Calculated properties

crystal  symmetry  system  functional  mobility of electrons at 600 K by AMSET [cm²/(V s)]  mobility of electrons at 600 K by AMSET along the second-best axis [cm²/(V s)]  share of polar phonons in the pure crystal's scattering of electrons at 600 K [%]  rate at which polar phonons scatter electrons in the pure crystal at 600 K [per ps]  mobility with 10¹⁹ electrons per cm³ at 600 K by AMSET [cm²/(V s)]  conductivity with 10¹⁹ electrons per cm³ at 600 K by AMSET [S/cm]
KSnSb  R3m, no. 160  temperature: 600, bands: hse06, carriers: electrons, doping: 19  AMSET without the carriers' screening of phonons (r2SCAN's bands fitted to HSE06's, with spin-orbit coupling)  110  141  82  49.7  89  143